Simulation summary

K2Na2CuPdS4 [No. 8]
functional: PBEsol
electronic density of states near the Fermi level (within about 0.4 eV): 0.210 states/eV per atom
formation energy referenced to the Cmc21 phases of KNaPdS2 and KNaCuS2: 2.201 meV/atom

Zr3MoC2N2 [No. 1], neutral C vacancy defect (next to 1 Mo and 5 Zr), 32-atom cell
functional: r²SCAN
electronic density of states near the Fermi level (within about 0.4 eV): 0.352 states/eV per atom

La4SnSb2 [No. 122]
functional: r²SCAN
electronic density of states near the Fermi level (within about 0.4 eV): 0.867 states/eV per atom

IrCu2Al9 [No. 123], neutral Al vacancy defect (site 3 of 4), 48-atom cell
functional: HSE06
electronic density of states near the Fermi level (within about 0.4 eV): 0.284 states/eV per atom

Ta6WC7 [No. 12]
functional: PBEsol
electronic density of states near the Fermi level (within about 0.4 eV): 0.343 states/eV per atom

Ti3VPdSi3 [No. 6], neutral antisite vanadium on the Pd sublattice, 32-atom cell
functional: PBEsol
electronic density of states near the Fermi level (within about 0.4 eV): 0.812 states/eV per atom

La2Ni2GeAs [No. 187]
functional: r²SCAN
electronic density of states near the Fermi level (within about 0.4 eV): 0.651 states/eV per atom

Sn5Ge6Si5 [P3m1], neutral Sn vacancy (next to 3 Ge and 1 Si), 64-atom cell
functional: BEEF-vdW
electronic density of states near the Fermi level (within about 0.4 eV): 0.152 states/eV per atom